Computed values

The reaction O-H* + MoCl5 → O-MoCl4* + HCl at a full inhibitor layer of trimethoxy(propyl)silane (bound by Si(nPr)(OMe)3 + H* → SiC5H13O2* + CH4O; 2.5 per nm²) on amorphous HfO₂ with 6.7×10¹⁴ OH/cm² (in-plane cell area 1.19 nm²) was studied in rev-vdW-DF2//r2SCAN+rVV10 (remark: not checked against measurements; one patch of a glass that a learned potential made; other bonds change too), where its reaction energy from the separated reactants to the separated products equals 1.50 eV.
The reaction Si-H* + HfCp(NMe2)3 → Si-Hf(C5H5)(NMe2)2* + HNMe2 (HfCp(NMe2)3 = (cyclopentadienyl)tris(dimethylamido)hafnium) on H-covered Si₀.₅Ge₀.₅(100)-(2×1) in which both atoms of every dimer carry one H each (in-plane cell area 1.22 nm²) was studied in ωB97M-V//r2SCAN+rVV10 (remark: not checked against measurements; one random arrangement of the alloy), where its energy change of reaction from isolated reactants to adsorbed products equals -0.84 eV, its reaction energy from the separated reactants to the separated products equals -0.29 eV and its energy required to desorb the gaseous product equals 0.55 eV.
Within rev-vdW-DF2//r2SCAN+rVV10, the reaction Ru(cymene)(chd) → Ru(chd)* + cymene* (Ru(cymene)(chd) = (1,3-cyclohexadiene)(p-cymene)ruthenium) on clean molybdenum (110) surface (in-plane cell area 1.12 nm²) (remark: not checked against measurements) is found to have a reaction energy before product desorption, relative to the separated reactants, with the surface annealed of -3.05 eV.
Within r2SCAN+rVV10, the reaction C8H18O3P* + H2O → OctPO3H2 + OH* at a full inhibitor layer of octylphosphonic acid (bound by OctPO3H2 → PC8H18O3* + ½ H2; 5.4 per nm²) on clean copper (111) surface (in-plane cell area 1.48 nm²) (remark: this method missed its lab check on layers' densities and losses; other bonds change too) is found to have an energy change of reaction from isolated reactants to adsorbed products of 0.40 eV, a reaction energy from the separated reactants to the separated products of 1.74 eV and an energy required to desorb the gaseous product of 1.34 eV.
The reaction O-[C6H11]* + HfCl4 → O-HfCl3* + [C6H11]Cl at a full inhibitor layer of 3-hexyne (bound by hexyne + H* → C6H11*; 2.7 per nm²) on a-WO₃ surface (4.1 OH nm⁻²) representing the native oxide of tungsten (in-plane cell area 1.46 nm²) was studied in HSE06-D3(BJ)//r2SCAN+rVV10 (remark: not checked against measurements; one patch of a glass that a learned potential made), where its energy change of reaction from isolated reactants to adsorbed products equals 0.04 eV.
The reaction O-H* + Hf(NEtMe)4 → O-Hf(NEtMe)3* + HNEtMe (Hf(NEtMe)4 = tetrakis(ethylmethylamido)hafnium) on (101) face of α-cristobalite (SiO₂) bearing 4.9 single silanol groups per square nanometer (in-plane cell area 1.63 nm²) was studied in HSE06-D3(BJ)//r2SCAN+rVV10 (remark: not checked against measurements), where its energy change of reaction from isolated reactants to adsorbed products equals -2.57 eV, its reaction energy from the separated reactants to the separated products equals -1.87 eV and its energy required to desorb the gaseous product equals 0.70 eV.
The reaction Ru(chd)(CO)3 → Ru(chd)(CO)2* + CO* (Ru(chd)(CO)3 = tricarbonyl(1,3-cyclohexadiene)ruthenium) at a full inhibitor layer of 3-hexyne (bound by hexyne → C6H9* + ½ H2; 2.8 per nm²) on bare TiN(100) (1.78 nm² cell) was studied in optB88-vdW//r2SCAN+rVV10 (remark: not checked against measurements), where its energy change of reaction from isolated reactants to adsorbed products equals 0.44 eV.
The reaction N-H* + Ru(dmpd)2 → N-Ru(dmpd)* + Hdmpd (Ru(dmpd)2 = bis(2,4-dimethylpentadienyl)ruthenium) on amorphous Si₃N₄ with 4.3 NH₂ and 4.3 NH per 100 Å² of surface (in-plane cell area 1.16 nm²) was studied in rev-vdW-DF2//r2SCAN+rVV10 (remark: not checked against measurements; its edge-sharing tetrahedra may be unusually reactive; one patch of a glass that a learned potential made; the slab has a lower form), where its overall reaction energy, separated reactants to separated products (annealed surface) equals 0.73 eV.
The reaction [C3H3N2]* + HfCl4 → Cl* + [C3H3N2]HfCl3* at a full inhibitor layer of imidazole (bound by imidazole → C3H3N2* + ½ H2; 4.4 per nm²) on clean ruthenium (0001) surface (in-plane cell area 1.57 nm²) was studied in optB88-vdW//r2SCAN+rVV10 (remark: not checked against measurements), where its energy change of reaction from isolated reactants to adsorbed products equals -1.85 eV.
Within r2SCAN+rVV10, the reaction O-H* + Hf(NMe2)4 → O-Hf(NMe2)3* + HNMe2 (Hf(NMe2)4 = tetrakis(dimethylamido)hafnium) at a full inhibitor layer of butylphosphonic acid (bound by BuPO3H2 + OH* → PC4H10O3* + H2O; 3.4 per nm²), less one molecule per cell, on amorphous MoO₃ with 4.1 OH/nm² (model of the native oxide on Mo) (in-plane cell area 1.46 nm²) (remark: not checked against measurements; a structure isn't fully relaxed; its electronic state is in doubt; one patch of a glass that a learned potential made; the reference layer relaxed to a lower form) is found to have an energy change of reaction from isolated reactants to adsorbed products of -2.31 eV.
The reaction MoO2Cl2 → MoO2Cl* + Cl* at a full inhibitor layer of (dimethylamino)trimethylsilane (bound by SiMe3(NMe2) → SiC3H9* + C2H6N*; 1.2 per nm²) on W(110), with half a layer of O in threefold hollows (2×1) (1.70 nm² cell) was studied in rev-vdW-DF2//r2SCAN+rVV10 (remark: not checked against measurements), where its energy change of reaction from isolated reactants to adsorbed products equals -1.96 eV.
The reaction N-H* + RuCp2 → N-Ru(C5H5)* + CpH (RuCp2 = bis(cyclopentadienyl)ruthenium) on 2×1 reconstruction of Si(100) with one NH₂ and one H coadsorbed on each dimer and NH₂ at the same end of every dimer in a row (in-plane cell area 1.18 nm²) was studied in optB88-vdW//r2SCAN+rVV10 (remark: not checked against measurements), where its energy change of reaction from isolated reactants to adsorbed products equals 0.81 eV, its reaction energy from the separated reactants to the separated products equals 2.21 eV, its overall reaction energy, separated reactants to separated products (annealed surface) equals 1.36 eV and its energy required to desorb the gaseous product equals 1.40 eV.
The reaction [C4H9S]* + MoO2Cl2 → Cl* + [C4H9S]MoO2Cl at a full inhibitor layer of butanethiol (bound by BuSH + OH* → C4H9S* + H2O; 5.5 per nm²), less one molecule per cell, on wurtzite ZnO(0001) surface hydroxylated with 5.6 OH/nm² at bridging sites (in-plane cell area 1.44 nm²) was studied in rev-vdW-DF2//r2SCAN+rVV10 (remark: not checked against measurements; in the adsorbed product the ligand only bridges to the surface; other bonds change too; the polar slab has an unscreened field), where its energy change of reaction from isolated reactants to adsorbed products equals -0.38 eV.
Within r2SCAN+rVV10, the reaction MoOCl4 → MoOCl3* + Cl* on uncovered cubic TaN(100) in a distorted form (in-plane cell area 1.54 nm²) (remark: not checked against measurements; a structure isn't fully relaxed; other bonds change too; the ideal slab's distortion is peculiar to this cell) is found to have a reaction energy before product desorption, relative to the separated reactants, with the surface annealed of -8.28 eV.
Within rev-vdW-DF2//r2SCAN+rVV10, the reaction Ru(C5H5)* + H2 → RuH* + CpH on AlN(0001), with NH2 on three in four of the top Al atoms and NH3 on the rest, carrying the product of N-H* + RuCp2 → N-Ru(C5H5)* + CpH (in-plane cell area 1.00 nm²) (remark: not checked against measurements; a structure isn't fully relaxed; the polar slab has an unscreened field; the reference surface relaxed to a lower form) is found to have a reaction energy from the separated reactants to the separated products of 3.29 eV and an energy required to desorb the gaseous product of 2.26 eV.
The reaction O-[C6H11]* + MoO2Cl2 → O-MoOCl2(O[C6H11])* at a full inhibitor layer of 3-hexyne (bound by hexyne + H* → C6H11*; 2.8 per nm²) on model of the native oxide film on cobalt, wurtzite CoO(0001) with bridging OH at a surface density of 5.7 nm⁻² (in-plane cell area 1.40 nm²) was studied in rev-vdW-DF2//r2SCAN+rVV10 (remark: not checked against measurements; this method nearly closes the oxide's gap), where its energy change of reaction from isolated reactants to adsorbed products equals -0.12 eV.
The reaction O-H* + Ru(EtCp)2 → O-Ru(EtCp)* + EtCpH (Ru(EtCp)2 = bis(ethylcyclopentadienyl)ruthenium) on disordered RuO₂ layer on Ru(0001), with 3.8 OH per nm² (a model of ruthenium's native oxide) (in-plane cell area 1.57 nm²) was studied in RPBE//r2SCAN+rVV10 (remark: not checked against measurements; its electronic state is in doubt; one patch of a glass that a learned potential made), where its energy change of reaction from isolated reactants to adsorbed products equals 1.56 eV, its reaction energy from the separated reactants to the separated products equals 2.02 eV, its overall reaction energy, separated reactants to separated products (annealed surface) equals 1.56 eV and its energy required to desorb the gaseous product equals 0.46 eV.
Within ωB97M-V//r2SCAN+rVV10, the reaction HfCl4 → HfCl3* + Cl* at a full inhibitor layer of aniline (bound by aniline → aniline*; 0.9 per nm²) on non-crystalline Al₂O₃ with an areal fluorine density of 7.2 atoms nm⁻² (in-plane cell area 1.11 nm²) (remark: not checked against measurements; in the adsorbed product the ligand only bridges to the surface; one patch of a glass that a learned potential made; the slab has a lower form) is found to have an energy change of reaction from isolated reactants to adsorbed products of -1.51 eV.